[r²SCAN] CsCl-type CoFe: largest atomic moment = 3.09 μB, magnetisation = 2.46 T, size of the spin polarisation at Fermi level = 17 %, lead of parallel spins over the best other order = 339 meV per magnetic atom; vs measured: ordered moment = 2.9 μB (for Fe), saturation magnetisation = 2.433 T (wairauite)